Within DFT (PBEsol), MgZn3Hg2O6 in Pm is found to have an average electron effective mass of 0.26 m₀.

Within DFT (PBEsol), Be<sub>2</sub>Zn<sub>3</sub>CdSeS<sub>3</sub>Te<sub>2</sub> in P1 is found to have an average electron effective mass of 0.17 m₀.

Within r2SCAN+rVV10, SiCO2Cl in C2/m is found to have an average electron effective mass of 6.64 m₀.

CuIn<sub>2</sub>PS<sub>2</sub> in I-4m2 was studied in r2SCAN meta-GGA (remark: doubtful: the gap is so narrow that the bands may be inverted), where its average electron effective mass equals 0.06 m₀.

NaKTe in F-43m was studied in AM05, where its average electron effective mass equals 0.26 m₀.

Within MS2, LiRbNa<sub>2</sub>S<sub>2</sub> in P4mm is found to have an average electron effective mass of 0.36 m₀.

Na<sub>3</sub>SH in Pm-3m was studied in WC, where its average electron effective mass equals 0.37 m₀.

Within DFT (PBEsol), In5P4As in Imm2 is found to have an average electron effective mass of 0.03 m₀.